{"formula": "bare, unpassivated (-111) surface of the monoclinic polymorph of HfO2", "case": "surface Hf atom (bonded to 6 O, and to P of the adsorbate; 1.1 Å below the adsorbate-free surface's top heavy atom) beside intact adsorbed PH3, surface concentration Γ = 0.76 nm⁻²", "xc": "r2SCAN ΔSCF on r2SCAN+rVV10 geometries", "remark": "its lab check passed, but had no case like this; less sure for a transition metal in a compound", "core-level Hf 4f7/2 binding-energy shift (relative to the substrate's own line) [eV]": 0.20, "initial-state part of the Hf 4f7/2 shift (relative to the substrate's own line) [eV]": 0.17, "final-state (screening) part of the Hf 4f7/2 shift (relative to the substrate's own line) [eV]": 0.03}